Computed values

Formula, Space group, Functional, B_0 [GPa], lab value
CsK3H4, No. 221, DFT (PBEsol), 13, -
NaInS2, No. 166, DFT (PBEsol), 51, -
TiTaNb2C4, No. 119, DFT (PBEsol), 316, -
LaI, No. 194, DFT (PBEsol), 52, -
CuAu-type NaBi, -, DFT (PBEsol), 32, -
TiTaNb2, No. 99, DFT (PBEsol), 167, -
Al, No. 225, DFT (PBE), 77, "bulk modulus 76 GPa (fcc, 298 K, from elastic constants)"
NaScS2, No. 166, PET-OMAD-S (machine-learned potential), 53, -